First-principles data

Crystal & Case & Theory & Remark & Result \\
\hline
initially bare Si(100), with buckled dimers (p(2×2)), then modified (added HBr: 0.8 per nm²) & recoil ejection of Br from the surface, kick along the outward normal to the Br atom, which has 1 Br-Si bond to the surface and is outermost, 1.18 nm² cell at 0 K & PBEsol on r2SCAN geometries & the same calculation in r2SCAN missed its lab check on differences between elements' cohesive energies & neutral Br removal energy at frozen geometry 3.81 eV \\
amorphous SiO2 with 2.1 OSiMe3 and 2.1 OH per nm² & recoil ejection of CH3 from the surface, kick along the outward normal to the group CH3 as a whole, which has 1 C-Si bond to the surface and whose C lies 0.92 Å below the highest atom, 1.45 nm² cell at 0 K & DFT (r2SCAN) & not checked against measurements; a learned potential made the glass & frozen-geometry removal energy E$_{rem}$ of neutral CH$_3$ 4.29 eV \\